{"formula": "Nb(BO3)(TeO3)", "sg": "P3, no. 143", "xc": "DD-RSH-CAM with spin-orbit coupling", "theoretical excess of the least direct gap over the band gap by DD-RSH-CAM [eV]": 0.19}
{"formula": "La3YNi2Ti2O12", "sg": "P-1", "xc": "r2SCAN meta-GGA", "density [g/cm³]": 6.33, "energy above competing phases [meV/atom]": 25, "cohesive energy [eV/atom]": 6.62}